Computed values

1. Te2Se4 (C2/m): r²SCAN+rVV10 magnetization M 0.0 μB/atom
2. Tl2O (P-3m1): DFT-HSE06 calculated band gap 0.8 eV
3. ReFe16Al34 (No. 87): DFT-r2SCAN incompressibility 128 GPa
4. MnAl3Ge (Pmm2): DFT-r2SCAN E_form -0.1 eV/atom
5. TaMoCrC (No. 129): DFT-r2SCAN V/N 13 Å3/atom
6. MnSn3 (P-1): DFT-r2SCAN shear modulus G 17 GPa, E-modulus 45 GPa
7. CuAlSeS (No. 33), (110) surface plane: DFT-r2SCAN E_vac − E_VBM 4.7 eV
8. Ga2SnVO4 (C2/m): r²SCAN+U+rVV10 E_form -1.8 eV/atom
9. LiCuMn3Se4 (No. 215): DFT-r2SCAN shear modulus G 21 GPa, E-modulus 56 GPa
10. WNiRu (No. 62): DFT-r2SCAN mass density 14.29 g/cm^3, energy above the convex hull of competing phases 38 meV per atom, E_coh 6.32 eV/atom, N(E_F) 0.92 per eV per atom
11. GeW2O7 (No. 62): r²SCAN+U+rVV10 V/N 12 Å3/atom
12. Y6Fe3Ni (No. 38), (010) surface plane: DFT-r2SCAN specific surface energy 1.2 J/m²
13. ScZrFe4 (No. 216): DFT-r2SCAN shear modulus G 81 GPa, E-modulus 201 GPa
14. CuAs2O4 (P42/mbc): r²SCAN+U+rVV10 incompressibility 47 GPa
15. Rb2HgP (No. 194): r²SCAN+rVV10 E_form -0.4 eV/atom
16. AlClF4 (No. 14): DFT-r2SCAN magnetization M 0.0 μB/atom